Calculated properties

We ran DFT-PBEsol on Cs2K2PSb3Zn4 [Cm, no. 8] (+0.8% [001] uniaxial strain) and found that its strain energy is 0.414 meV/atom and its tension-positive uniaxial stress is 0.581 GPa.
We ran PET-OMAD-S (machine-learned potential) on Al5CuIrTi [P3m1, no. 156] (+2% (0001) biaxial strain) and found that its strain energy is 9.223 meV/atom and its average in-plane stress (tensile positive) is 4.764 GPa.
We ran r2SCAN+D3(BJ)-ATM on In8As7Sb [P-4m2] (+3.6% biaxial strain in the (001) plane) (remark: doubtful) and found that its strain energy is 15.56 meV/atom.
When moissanite-6H (CSi) (shear strain of +0.75% between the [1-100] and [11-20] directions) is calculated with PET-OMAD-S (machine-learned potential), the strain energy is 0.313 meV/atom and the shear stress σs is 1.312 GPa.
When beta-MoSi2 [P6222] (+3% uniaxial strain along [0001], other dimensions held) is calculated with DFT-PBEsol, the strain energy is 14.94 meV/atom and the tension-positive uniaxial stress is 11.54 GPa.
We ran PET-OMat-S (machine-learned potential) on CoNiPtSi3 [Pmm2, no. 25] (+1% (100) biaxial strain) (remark: doubtful: it relaxed to a cell whose proportions differ from the given one's by over 8%) and found that its strain energy is 0.237 meV/atom and its average in-plane stress (tensile positive) is 0.338 GPa.
We ran rSCAN on tetragonal AgInSe2 (+1.6% [001] uniaxial strain) and found that its strain energy is 0.543 meV/atom and its tension-positive uniaxial stress is 0.367 GPa.
When Co8Fe [I4/mmm, no. 139] (+2% [100] uniaxial strain) is calculated with EAM (force field), the strain energy is 1.689 meV/atom and the tension-positive uniaxial stress is 2.360 GPa.
We ran PET-OMat-S (machine-learned potential) on Y6ScInN8 [P2/m] (+0.8% uniaxial strain along [100]) and found that its strain energy is 0.717 meV/atom and its tension-positive uniaxial stress is 2.022 GPa.
When Mg2ZnO3 [I4/mmm] (+1% biaxial strain in the (100) plane) is calculated with DFT-PBEsol, the strain energy is 1.934 meV/atom and the average in-plane stress (tensile positive) is 3.510 GPa.
We ran PET-OMat-S (machine-learned potential) on La2Sb [I4/mmm, no. 139] ((001)-plane biaxial strain: +3.6%, cell clamped out of plane) and found that its strain energy is 24.73 meV/atom and its average in-plane stress (tensile positive) is 3.085 GPa.
We ran rigid-ion Morse (force field) on GeO4Zr [P4/nbm, no. 125] (-1% (001) biaxial strain) and found that its strain energy is 3.571 meV/atom and its average in-plane stress (tensile positive) is -5.630 GPa.